Within r²SCAN+rVV10, the etch step (*O)3Si(CH3) + H2O(g) → (*O)3Si(OH) + CH4(g) (H2O replacing CH3) on amorphous SiO2 with 4.1 Si-CH3 per nm² (at the Si that starts bonded to O at 1.61, O at 1.64, O at 1.66 and C at 1.84 Å, whose 1.84 Å bond breaks, 1.45 nm² cell) (remark: may include the release of crowding strain; one patch of a glass that a learned potential made; one site of one small amorphous model) is found to have a slab HOMO energy vs. vacuum after reaction, with any gas-phase product removed of -7.10 eV, a position of the slab's lowest empty electronic level after the step and loss of any gaseous product (vacuum level set to zero) of -1.11 eV and a change in outward dipole moment per cell after the reaction step and removal of any gaseous product, relative to the surface before the step of 0.01 e Å.